First-principles data

At the DFT (r2SCAN) level, In$_{5}$ScLa$_{6}$ in P2/m, no. 10 shows a Sc-site V$_{zz}$ of -2.09 ×10²¹ V/m², an electric field gradient asymmetry η at the scandium nucleus of 0.94, a magnitude of C$_{Q}$(Sc) of 11.1 MHz and a position of the highest-frequency peak in the scandium NQR spectrum of 2.15 MHz. According to DFT (r2SCAN), Al$_{2}$ZnAu$_{4}$Mg in R$\bar{3}$m, no. 166 has a gold 5d density of states at the Fermi energy per eV per gold atom of 0.060, a zinc 3d density of states at the Fermi energy per eV per zinc atom of 0.006 and an aluminum 3p density of states at the Fermi energy per eV per aluminum atom of 0.32. According to DFT (r2SCAN), Pd$_{2}$CuTe$_{2}$ in Ibam, no. 72 has a calculated E$_{g}$ (with SOC) of 0.00 eV. At the DFT (r2SCAN) level, In$_{2}$Au$_{4}$CuSr in R$\bar{3}$m, no. 166 shows an interband imaginary permittivity ε″ at 0.5 eV of 52, an interband imaginary permittivity ε″ at 0.75 eV of 23, an interband imaginary permittivity ε″ at 1 eV of 28, an interband imaginary permittivity ε″ at 1.25 eV of 24, an interband imaginary permittivity ε″ at 1.5 eV of 23 and an interband imaginary permittivity ε″ at 2 eV of 18. At the r2SCAN+U+rVV10 level, α-VO$_{5}$S shows a T$_{Curie}$ of 6.2 K, a T$_{MF}$ of 8.4 K, a Curie–Weiss temperature of 8.4 K, a bandwidth of the spin-wave dispersion of 6.0 meV, a stiffness constant D in the magnon dispersion E = Dq² of 14 meV Å² and an exchange stiffness of 0.08 pJ/m. When it is measured, the Curie temperature is 4.2 K (α, approximate, ferrimagnetic). At the r2SCAN+rVV10 level, ZnNiSr$_{2}$ in R3m, no. 160 shows a d$_{NN}$(Ni–Zn) of 2.45 Å, a d$_{NN}$(Sr–Ni) of 3.18 Å and a d$_{NN}$(Sr–Zn) of 3.18 Å. According to DFT (r2SCAN), Al$_{9}$Rh$_{3}$La$_{2}$ in Cmcm, no. 63 has a reflectivity for light of wavelength 450 nm of 53 %, a reflectivity for light of wavelength 550 nm of 54 %, a reflectivity for light of wavelength 633 nm of 53 % and a reflectivity for light of wavelength 650 nm of 52 %. At the DFT (r2SCAN) level, SnIrZr in P$\bar{6}$2c, no. 190 shows a reflectivity for light of wavelength 450 nm of 47 %, a reflectivity for light of wavelength 550 nm of 53 %, a reflectivity for light of wavelength 633 nm of 53 % and a reflectivity for light of wavelength 650 nm of 52 %.